DFT results

At the r2SCAN+rVV10 level, the (1 -1 0) facet of (N2O)(SO2F2)2 [P1] shows a surface energy σ of 0.10 J m-2.